Formula & Functional & Remark & log10 of the high-pressure-limit rate constant in s⁻¹ at 200 °C & log10 of the high-pressure-limit rate constant in s⁻¹ at 300 °C & log10 of the high-pressure-limit rate constant in s⁻¹ at 400 °C \\
\hline
gas-phase reaction GeH3(SiH3) → GeH2 + SiH4 & transition-state theory on r2SCAN-D4//PBE0-D3(BJ) & not checked against measurements; the saddle lies below the separated products & -3.2 & 0.2 & 2.5 \\
gas-phase reaction Mo(NtBu)2(OtBu)2 → Mo(NtBu)2(OH)(OtBu) + Me2C=CH2 & transition-state theory on r2SCAN-D4//ωB97M-V & not checked against measurements & -8.2 & -4.3 & -1.5 \\
gas-phase reaction HfCl3(NEt2) → HfHCl3 + EtN=CHMe & transition-state theory on PBE0-D3(BJ) & not checked against measurements; the saddle lies below the separated products & -6.3 & -2.8 & -0.4 \\
gas-phase reaction VO(OiPr)3 → V(O)H(OiPr)2 + Me2CO & transition-state theory on ωB97M-V//PBE0-D3(BJ) & not checked against measurements & -7.4 & -3.6 & -0.9 \\
gas-phase reaction HfCl3(NEtMe) → HfCl3(NHMe) + C2H4 & transition-state theory on PBE0-D3(BJ) & not checked against measurements & -22.1 & -15.9 & -11.6 \\
gas-phase reaction GeCl3(NHMe) → GeHCl3 + HN=CH2 & transition-state theory on ωB97M(2)//PBE0-D3(BJ) & not checked against measurements & -23.5 & -17.2 & -12.7 \\
gas-phase reaction Si(NEtMe)4 → Si(NHMe)(NEtMe)3 + C2H4 & transition-state theory on ωB97M-V//PBE0-D3(BJ) & not checked against measurements & -18.8 & -13.3 & -9.3 \\
the gas-phase reaction AlH2(NMe2) → AlH + HNMe2 & transition-state theory on CCSD(T)//PBE0-D3(BJ) & not checked against measurements & -16.7 & -11.4 & -7.6 \\